Task: estimate the rev-vdW-DF2 result for the reaction Mo(PhEt)2* → Mo(PhEt)* + PhEt* on Mo(111) (PhEt: ethylbenzene) (remark: this method missed its lab check).
Answer: transition-state energy relative to the gas-phase reactant -2.46 eV